Computed values

Calculations on Au2RhSc (space group P4/mmm, tetragonal) (+1.5% [110] uniaxial strain) with PET-MAD-S 1.6 (machine-learned potential) yield a lowest optical phonon at the zone centre (negative if imaginary) of 91.00 cm⁻¹.